Computed values

Compound; Symmetry; System; Theory; Result; measured
ordered Sn0.25Ge0.75; P6_3mc; gallium atom occupying a germanium lattice site (Ga(Ge)) (next to 3 Ge and 1 Sn), with 4.17% gallium; DFT (r2SCAN); "length of lattice vector a 4.159 Å; length of lattice vector c 13.75 Å; mean dopant–neighbour distance over the 4 closest atoms 2.521 Å; lattice volume change on a per-atom basis -0.240 %"; -
Na3As-type lithium phosphide; -; zinc atom occupying a lithium lattice site (Zn(Li)) (9-fold site), 1-in-54 doping, with +2% equibiaxial strain parallel to (0001); DFT (PBEsol); "length of lattice vector a 4.314 Å; length of lattice vector c 7.490 Å; mean dopant–neighbour distance over the 9 closest atoms 2.674 Å; lattice volume change on a per-atom basis -0.088 %"; -
CdMgS2; P3m1; Ga substituting for Cd, 1 in 9; DFT (PBE); "length of lattice vector a 4.122 Å; length of lattice vector c 6.661 Å; mean dopant–neighbour distance over the 4 closest atoms 2.457 Å; lattice volume change on a per-atom basis -0.200 %"; -
Be3 S1 Te2; Cc; -; DFT (r2SCAN); "length of lattice vector a 6.613 Å; cell length b 11.45 Å; length of lattice vector c 6.601 Å"; -
CuAu-ordered GaP0.5As0.5; P-4m2; nitrogen atom occupying a phosphorus lattice site (N(P)), with 25% nitrogen; DFT (PBEsol); "length of lattice vector a 3.842 Å; length of lattice vector c 5.444 Å; mean dopant–neighbour distance over the 4 closest atoms 2.098 Å; lattice volume change on a per-atom basis -5.936 %"; -
In4P2AsSb; P-42m; Te substituting for Sb, 1 in 4; DFT (r2SCAN); "length of lattice vector a 6.131 Å; length of lattice vector c 6.149 Å; mean dopant–neighbour distance over the 4 closest atoms 2.894 Å; lattice volume change on a per-atom basis 0.882 %"; -
ordered Mg0.75Zn0.25O; I4/mmm; -; DFT (PBE); "length of lattice vector a 4.268 Å; length of lattice vector c 8.558 Å; crystal density 4.311 g/cm3; mean nearest-neighbour distance 2.119 Å; smallest interatomic separation 2.095 Å"; -
Nb1 O5 Ta1; P2/m; -; DFT (PBEsol); "length of lattice vector a 3.837 Å; cell length b 7.717 Å; length of lattice vector c 6.772 Å"; -
ordered Sc0.75Al0.25N; Pm-3m; -; DFT (PBEsol); length of lattice vector a 4.395 Å; -
zinc-blende SiGe; F-43m; -; DFT (PBE); "length of lattice vector a 5.597 Å; crystal density 3.816 g/cm3; mean nearest-neighbour distance 2.424 Å; shortest distance between non-H atoms 2.424 Å"; -
Ni3N; P6322; -; DFT (PBEsol); "length of lattice vector a 4.549 Å; length of lattice vector c 4.242 Å"; a = 4.63, c = 4.31 Å
Ga2AlP2As; P3m1; S substituting for P (next to 1 Al and 3 Ga), 1 in 8; DFT (r2SCAN); "length of lattice vector a 3.934 Å; length of lattice vector c 9.522 Å; mean dopant–neighbour distance over the 4 closest atoms 2.467 Å; lattice volume change on a per-atom basis 0.794 %"; -
silicon dioxide (SiO2); P3_121; -; DFT-LDA; "length of lattice vector a 4.877 Å; length of lattice vector c 5.382 Å"; a = 4.914, c = 5.406 Å (low quartz, 298 K, synthetic, containing Li and Al in solid solution)
magnesium cobalt sulfide (MgCo2S4); Fd-3m; -; DFT (PBEsol); length of lattice vector a 9.664 Å; -
S4 Sb1 V1; P-6m2; titanium atom occupying a vanadium lattice site (Ti(V)), sublattice concentration 1/4; PBE+D3(BJ); "length of lattice vector a 3.378 Å; length of lattice vector c 11.76 Å; mean dopant–neighbour distance over the 6 closest atoms 2.458 Å; lattice volume change on a per-atom basis 0.798 %"; -
Mo2 N2 Ru1 Ti1; Imm2; tungsten atom occupying a molybdenum lattice site (W(Mo)) (site 2 of 2), with 25% tungsten; DFT (PBEsol); "length of lattice vector a 4.185 Å; cell length b 4.179 Å; length of lattice vector c 7.935 Å; mean dopant–neighbour distance over the 3 closest atoms 2.095 Å; lattice volume change on a per-atom basis 0.221 %"; -
ordered In1.5Al0.5O3; R3; -; DFT (r2SCAN); "length of lattice vector a 5.334 Å; length of lattice vector c 14.08 Å"; -
Cd1 Pb1 S1 Se1; R3m; antimony atom occupying a lead lattice site (Sb(Pb)), sublattice concentration 1/7; DFT (PBEsol); "length of lattice vector a 4.077 Å; length of lattice vector c 23.00 Å; mean dopant–neighbour distance over the 3 closest atoms 2.639 Å; lattice volume change on a per-atom basis -0.622 %"; -
ordered AlP0.5As0.5; R3m; cadmium atom occupying an aluminum lattice site (Cd(Al)) (next to 3 As and 1 P), sublattice concentration 1/14; DFT (PBEsol); "length of lattice vector a 3.941 Å; length of lattice vector c 19.58 Å; mean dopant–neighbour distance over the 4 closest atoms 2.556 Å; lattice volume change on a per-atom basis 1.102 %"; -
magnesium metasilicate (MgSiO3); Imm2; boron atom occupying a silicon lattice site (B(Si)) (site 1 of 2), sublattice concentration 1/6; DFT (PBE); "length of lattice vector a 2.842 Å; cell length b 10.34 Å; length of lattice vector c 5.962 Å; mean dopant–neighbour distance over the 6 closest atoms 1.834 Å; lattice volume change on a per-atom basis -0.932 %"; -
ordered ZnS0.5Se0.5; P6_3mc; chlorine atom occupying a sulfur lattice site (Cl(S)), sublattice concentration 1/8; DFT (PBE); "length of lattice vector a 3.989 Å; length of lattice vector c 13.05 Å; mean dopant–neighbour distance over the 4 closest atoms 2.616 Å; lattice volume change on a per-atom basis 2.629 %"; -
erbium tantalate (ErTaO4); I-4m2; -; DFT (PBEsol); "length of lattice vector a 3.987 Å; length of lattice vector c 10.91 Å; crystal density 7.891 g/cm3; mean nearest-neighbour distance 2.009 Å; smallest interatomic separation 1.964 Å"; -
Ge1 Te1 Th1; I4/mmm; chlorine atom occupying a tellurium lattice site (Cl(Te)), sublattice concentration 1/10; DFT (r2SCAN); "length of lattice vector a 4.209 Å; length of lattice vector c 18.46 Å; mean dopant–neighbour distance over the 9 closest atoms 3.510 Å; lattice volume change on a per-atom basis -0.798 %"; -
GaAl7P8; Pm; -; DFT (r2SCAN); "length of lattice vector a 6.353 Å; cell length b 7.727 Å; length of lattice vector c 6.692 Å"; -